First-principles data

Crystal	Case	Functional	C–N bond length before bond breaking [Å]
H/InN(000-1), with the reaction site excluded from the H coverage	reaction C2H5* → C2H5(g) (desorption of a radical) at a surface N atom, 0.75 ML H coverage, H on an adjacent N, 1.30 nm² surface cell	r²SCAN+rVV10	1.49